DFT results

MnSnPb [Ima2] / PBEsol+DMFT / largest lasting moment of a d shell in the paramagnet 2.829 μB / largest instantaneous moment of a d shell 3.163 μB
Ru₂Si [Pnma] / r²SCAN / lattice constant a 5.272 Å / lattice constant b 4.010 Å / lattice constant c 7.395 Å / density 9.781 g/cm³ / mean distance to the nearest neighbour 2.446 Å / mean distance from Si to its 10 nearest neighbours 2.583 Å; vs observed: density = 9.75 g/cm³ (orthorhombic)
Ti4TaRu5 [P4/mmm] / GGA-PBEsol / elastic constant C44 94.63 GPa / Poisson's ratio (Hill average) 0.302 / longitudinal speed of sound in a polycrystal 6.181 km/s / transverse speed of sound in a polycrystal 3.292 km/s / elastic Debye temperature 450.2 K
In2MnZr2S6 [C2/m] / GGA-PBEsol (remark: not the ground state; without LO-TO splitting) / highest zone-center phonon frequency 311 cm-1
ordered Sn₀.₂₅Ge₀.₇₅S₀.₂₅Te₀.₅Se₀.₂₅ [P1] / SG4 / shear modulus (Hill average) 27.34 GPa / Young's modulus (Hill average) 68.95 GPa / highest zone-centre vibration of the computed cell 200.2 cm⁻¹ / Poisson's ratio (Hill average) 0.261 / longitudinal speed of sound in a polycrystal 3.747 km/s / transverse speed of sound in a polycrystal 2.131 km/s
Mg8Ag6Sn, (10-11) film, about 13 Å thick (on the ordered crystal's own axes), with Zn for the outermost Ag / HSE12s / density of states within about 0.2 eV of the Fermi level 0.374 states/eV per atom
Mo3MnRu2 [P4/mmm] / r²SCAN / density of states within about 0.4 eV of the Fermi level 0.844 states/eV per atom / spin polarisation near the Fermi level 0.31 % / largest spin moment on one atom 3.431 μB
ordered TiNbSi₁.₂₅Ge₀.₇₅ [Pm], neutral Ge vacancy (site 2 of 3), vs. pure elements, 32 atoms/cell / GGA-PBEsol / formation energy 2.3 eV
Hf₃Si [Pm3̄m] / GGA-PBEsol / formation energy -0.3 eV/atom
Pb₂Cd₂SnSe₅ [C2/m], neutral Sn antisite on the Se site (next to 6 Pb), cell size N_atoms = 30 / DFT-LDA (remark: doubtful: the moment doesn't fit the electron count, so bands are partly filled on this k-mesh) / net spin moment of the cell 0.668 μB / largest spin moment on one atom 0.111 μB
ZrAl₃ [C2/m], Hf on the Zr site, on 1 of 8 sublattice sites / r²SCAN / substitution energy 0.4 eV
CsPbBr₃ [Cmcm], (100) surface, 4.5 Å thick layer / HISS+SOC / theoretical smallest direct gap 3.390 eV